{"formula": "smithsonite (ZnCO3)", "sg": "R-3c", "case": "at 5 GPa", "xc": "PBEsol", "unit-cell parameter a [Å]": 4.631, "unit cell dimension c [Å]": 14.56, "density [g cm⁻³]": 4.620, "average nearest-neighbor distance [Å]": 1.447, "min. Zn–1NN distance [Å]": 2.076, "longest Zn–neighbour distance in the first coordination sphere [Å]": 2.076, "experiment": "ZnCO3 (rhombohedral, R-3c) at ambient pressure: density = 4.398 g/cm³; ZnCO3 (smithsonite, R-3c) at ambient pressure: a = 4.651, c = 14.977 Å"}
{"formula": "rhombohedral C4GeSi4Sn", "sg": "R3m", "case": "-0.8% biaxial strain parallel to (0001)", "xc": "PBE", "unit-cell parameter a [Å]": 3.270, "unit cell dimension c [Å]": 42.66, "density [g cm⁻³]": 4.435, "average nearest-neighbor distance [Å]": 1.964, "min. Si–1NN distance [Å]": 1.846, "longest Si–neighbour distance in the first coordination sphere [Å]": 1.980}
{"formula": "GaIn2Se4", "case": "two-dimensional crystal", "xc": "PBEsol", "unit-cell parameter a [Å]": 4.071, "average nearest-neighbor distance [Å]": 2.568, "out-of-plane distance between the outermost atoms [Å]": 10.17, "min. Ga–1NN distance [Å]": 2.429, "longest Ga–neighbour distance in the first coordination sphere [Å]": 2.519}
{"formula": "tetragonal BCErMn", "sg": "P4_1", "xc": "PBE", "unit-cell parameter a [Å]": 3.773, "unit cell dimension c [Å]": 14.69}
{"formula": "Ba2SrTi3O9", "sg": "Cmmm", "case": "-0.75% uniaxial strain along [001]", "xc": "PBE", "unit-cell parameter a [Å]": 5.664, "b lattice parameter [Å]": 16.98, "unit cell dimension c [Å]": 3.964, "density [g cm⁻³]": 5.662, "average nearest-neighbor distance [Å]": 2.153, "min. Ti–1NN distance [Å]": 1.982}
{"formula": "NbW3S8", "sg": "Cm", "case": "-2% uniaxial strain along [010]", "xc": "r2SCAN+D3(BJ)", "unit-cell parameter a [Å]": 11.20, "b lattice parameter [Å]": 6.312, "unit cell dimension c [Å]": 6.328, "density [g cm⁻³]": 6.985, "average nearest-neighbor distance [Å]": 2.400, "min. W–1NN distance [Å]": 2.395}
{"formula": "Al3B3N4As2", "sg": "P3m1", "case": "at 3 GPa", "xc": "r2SCAN+D3(BJ)", "unit-cell parameter a [Å]": 2.928, "unit cell dimension c [Å]": 19.60, "density [g cm⁻³]": 3.644, "average nearest-neighbor distance [Å]": 1.833, "min. As–1NN distance [Å]": 2.033, "longest As–neighbour distance in the first coordination sphere [Å]": 2.499}
{"formula": "orthorhombic Ge5Ni3Pr2", "sg": "Ibam", "xc": "PBE", "unit-cell parameter a [Å]": 9.844, "b lattice parameter [Å]": 11.89, "unit cell dimension c [Å]": 6.000}
{"formula": "GdScTe2", "sg": "R-3m", "xc": "PBEsol", "unit-cell parameter a [Å]": 4.229, "unit cell dimension c [Å]": 20.70, "density [g cm⁻³]": 7.108, "average nearest-neighbor distance [Å]": 2.955, "min. Gd–1NN distance [Å]": 3.064, "longest Gd–neighbour distance in the first coordination sphere [Å]": 3.064}
{"formula": "hexagonal B4N3P", "sg": "P-6m2", "xc": "rev-vdW-DF2", "unit-cell parameter a [Å]": 2.728, "unit cell dimension c [Å]": 13.24, "density [g cm⁻³]": 2.261, "average nearest-neighbor distance [Å]": 1.575}
{"formula": "orthorhombic Al2As2InSb", "sg": "Imm2", "xc": "PBEsol", "unit-cell parameter a [Å]": 4.201, "b lattice parameter [Å]": 12.67, "unit cell dimension c [Å]": 5.940, "density [g cm⁻³]": 4.625, "average nearest-neighbor distance [Å]": 2.523, "min. As–1NN distance [Å]": 2.463}
{"formula": "beta-Ge3N4", "case": "uniaxial strain ε = +0.8% along [0001]", "xc": "PBE", "unit-cell parameter a [Å]": 8.109, "unit cell dimension c [Å]": 3.136, "density [g cm⁻³]": 5.094, "average nearest-neighbor distance [Å]": 1.855, "min. Ge–1NN distance [Å]": 1.850, "longest Ge–neighbour distance in the first coordination sphere [Å]": 1.863, "experiment": "unstrained Ge3N4 (rhombohedral, R-3): density = 5.29 g/cm³ (X-ray); unstrained Ge3N4 (β, P63/m): a = 8.038, c = 3.074 Å"}
{"formula": "trigonal MoO9TeW", "sg": "P3m1", "xc": "PBE", "unit-cell parameter a [Å]": 5.402, "unit cell dimension c [Å]": 6.612, "density [g cm⁻³]": 5.481, "average nearest-neighbor distance [Å]": 1.906}
{"formula": "tetragonal Gd2PbSe4", "sg": "I-42d", "xc": "PBE+U", "unit-cell parameter a [Å]": 8.974, "unit cell dimension c [Å]": 8.926}
{"formula": "rhombohedral ordered Bi2S1.5Te1.5", "sg": "R3m", "case": "+4.5% biaxial strain parallel to (001)", "xc": "PBE+D3(BJ)", "unit-cell parameter a [Å]": 4.377, "unit cell dimension c [Å]": 54.55, "density [g cm⁻³]": 7.238, "average nearest-neighbor distance [Å]": 2.993, "min. Te–1NN distance [Å]": 3.054, "longest Te–neighbour distance in the first coordination sphere [Å]": 3.069}
{"formula": "GaP", "sg": "R-3m", "xc": "PBEsol", "unit-cell parameter a [Å]": 3.828, "unit cell dimension c [Å]": 19.07, "density [g cm⁻³]": 4.147, "average nearest-neighbor distance [Å]": 2.286, "min. Ga–1NN distance [Å]": 2.368, "longest Ga–neighbour distance in the first coordination sphere [Å]": 2.448, "experiment": "GaP (F-43m): density = 4.13 g/cm³ (theoretical density)"}